Simulation summary

With r²SCAN with HSE06 band edges, we obtain for bismuth on the rubidium site (BiRb) in RbBiCr$_4$O$_{14}$ (#14) (remark: further charges may be stable) an unpaired-spin count for q = +2 of 0.00 and an unpaired-spin count for q = +1 of 1.
Calculations on an interstitial hydrogen atom ($\mathrm{H_{i}}$) in BiVO$_4$ (bismuth vanadium tetraoxide) (#60) with r²SCAN with HSE06 band edges yield an unpaired-spin count for q = +1 of 0.00 and an unpaired-spin count for q = 0 of 1.